Computed values

With DFT (r2SCAN), we obtain for Sc2NiAu (P4/mmm) a R at λ = 450 nm of 34 %, a R at λ = 550 nm of 33 %, a R at λ = 633 nm of 38 % and a R at λ = 650 nm of 40 %.

With DFT (r2SCAN), we obtain for Cr₃RuN (Pm-3m) a R at λ = 450 nm of 54 %, a R at λ = 550 nm of 63 %, a R at λ = 633 nm of 65 % and a R at λ = 650 nm of 65 %.